Calculated properties

Within PBE, trigonal Ba1 Hf3 O9 Sr2 in P-3m1 (remark: without LO-TO splitting) is found to have a highest optical phonon frequency at Γ of 797 cm^-1. orthorhombic Hf2 K1 O6 Sc1 in Amm2 (pressure: 10 GPa) was studied in PBE, where its hole effective mass mh* harmonically averaged over directions equals 1.756 m₀. orthorhombic ordered Sr₀.₅Ca₀.₅CO₃ in Pmc2₁ (under biaxial strain of +2.25% in the (001) plane, other dimensions fixed) was studied in r²SCAN+D4, where its electron effective mass m* equals 0.87 m₀. cubic AlP (ε = +3.6% along [110], all other strain components zero) was studied in PBE, where its average distance from each atom to its closest neighbor equals 2.399 Å, its shortest bond length from Al to its first coordination sphere equals 2.399 Å and its maximum first-shell bond length around aluminum equals 2.428 Å. delafossite LaCuO₂ ((0001)-plane biaxial strain: -1.5%) was studied in r2SCAN, where its E(ε) − E(0) equals 4.439 meV/atom and its direction-averaged in-plane stress σip (positive for tension) equals -2.658 GPa. As measured, Ge (Fd-3m) has a bulk modulus of 75.2 GPa (single crystal, 298 K, from single-crystal stiffnesses). 2H-Ge was studied in PBEsol, where its bulk modulus B0 equals 66 GPa. monoclinic Ge1 Si2 in Cm (uniaxial strain ε = +1.6% along [010]) was studied in PBE, where its maximum first-shell bond length around germanium equals 2.487 Å and its average Poisson strain equals -0.278 %. tetragonal ordered Cd₀.₅Zn₀.₅Te in P-4m2 (under biaxial strain of +2.4% in the (110) plane, other dimensions fixed) was studied in r2SCAN, where its calculated energy band gap equals 1.11 eV. cubic Al1 Cu1 in Pm-3m was studied in optB88-vdW, where its electronic density of states near the Fermi level (within about 0.2 eV) equals 0.339 states/eV per atom, its mean magnitude of the group velocity on the Fermi surface equals 9.466 10⁵ m/s, its single-crystal elastic constant C11 equals 90.45 GPa and its single-crystal elastic constant C12 equals 127.2 GPa. ZnTiCO in R3m (+1% biaxial strain in the (10-10) plane) was studied in PET-OMat-S (machine-learned potential) (remark: without LO-TO splitting), where its highest optical phonon frequency at Γ equals 740 cm^-1. cubic SrTiO₃ in Pm-3m ((001)-plane biaxial strain: -1.6%) was studied in PBE, where its E(ε) − E(0) equals 7.513 meV/atom and its direction-averaged in-plane stress σip (positive for tension) equals -6.092 GPa. trigonal Bi1 Ga2 In1 P2 in P3m1 was studied in PBEsol, where its cell volume per atom equals 25.4 Å³ per atom. Within LDA, orthorhombic ordered In₀.₅Ga₀.₅Se in I222 (fixed InGaTe₂ cell) is found to have a calculated energy band gap of 0.28 eV. Within PET-OMAD-S (machine-learned potential), monoclinic Fe3 Ni1 P4 in Pm (uniaxial strain ε = -1.5% along [100]) is found to have an E(ε) − E(0) of 2.538 meV/atom and an applied uniaxial stress (σ > 0 for tension) of -4.861 GPa. Within PBE, cubic Al1 Au1 In1 in F-43m (remark: without LO-TO splitting) is found to have a highest optical phonon frequency at Γ of 179 cm^-1. Within PET-OMat-S (machine-learned potential), orthorhombic Hg2 Pd1 Zn1 in Pmm2 ((001)-plane biaxial strain: -3%) is found to have an E(ε) − E(0) of 6.572 meV/atom and a direction-averaged in-plane stress σip (positive for tension) of -1.912 GPa.